Computed values

Crystal, System, Functional, Remark, "Log10 of the rate constant in cm³ molecule⁻¹ s⁻¹ (100 °C, high-pressure limit)", "Log10 of the rate constant in cm³ molecule⁻¹ s⁻¹ (200 °C, high-pressure limit)", "Log10 of the rate constant in cm³ molecule⁻¹ s⁻¹ (300 °C, high-pressure limit)", "Log10 of the rate constant in cm³ molecule⁻¹ s⁻¹ (400 °C, high-pressure limit)"
gas-phase protolysis TiCpCl3 + CH3OH → Ti(CH3O)Cl3 + CpH, -, transition-state theory with Eckart tunneling on PW6B95-D3(BJ)//ωB97X-D3(BJ), "the same calculation in ωB97M-V missed its lab check on rates; part of the path wasn't followed, so the barrier may be higher", -30.3, -27.2, -25.1, -23.6
gas-phase reaction Hf(CH3)2Cp2 + SiH3OSiOSiH3 → Hf(Si(CH3)(OSiH3)2)(CH3)Cp2, "second reactant: a molecular model of a twofold Si, which is a silylene; surface modeled: silica", transition-state theory with Eckart tunneling on PBE0-D3(BJ)//ωB97X-D3(BJ), "not checked against measurements; overstated, as the saddle lies below the reactants", -13.8, -14.4, -14.7, -15.0
the gas-phase protolysis Cu(P(CH3)3)Cp + CH3OH → Cu(P(CH3)3)(CH3O) + CpH, -, transition-state theory with Eckart tunneling on PBE0-D3(BJ)//ωB97X-D3(BJ), the same calculation in ωB97M-V missed its lab check on rates, -21.9, -20.4, -19.4, -18.6
gas-phase protolysis MoH2(EtCp)2 + HI → MoH(EtCp)2I + H2, -, transition-state theory with Eckart tunneling on PBE0-D3(BJ)//ωB97X-D3(BJ), the same calculation in ωB97M-V missed its lab check on rates, -22.9, -20.9, -19.6, -18.6
gas-phase reaction Si(OCH3)(OH)3 + H2O → Si(OH)4 + CH3OH, -, transition-state theory with Eckart tunneling on CCSD(T)//ωB97X-D3(BJ), the same calculation in ωB97M-V missed its lab check on rates, -26.6, -24.1, -22.5, -21.3
gas-phase reaction MoF6 + PH3 → Mo(PH2)F5 + HF, -, transition-state theory with Eckart tunneling on PW6B95-D3(BJ)//ωB97X-D3(BJ), the same calculation in ωB97M-V missed its lab check on rates, -30.3, -26.7, -24.3, -22.5
gas-phase ligand-exchange reaction Ta(C2H5)(CH3)3Cl + Zn(C2H5)2 → Ta(C2H5)2(CH3)3 + Zn(C2H5)Cl, -, transition-state theory with Eckart tunneling on ωB97M-V//ωB97X-D3(BJ), not checked against measurements, -22.2, -21.4, -20.9, -20.4
ligand-exchange reaction TaI5 + Al(N(CH3)2)3 → Ta(N(CH3)2)I4 + Al(N(CH3)2)2I in the gas phase, -, transition-state theory with Eckart tunneling on PBE0-D3(BJ)//ωB97X-D3(BJ), "not checked against measurements; in ωB97M-V at 300 °C it's limited by collisions, so only an upper bound; one step's saddle wasn't found in DFT; overstated, as the saddle lies below the reactants", -9.7, -9.7, -9.9, -10.6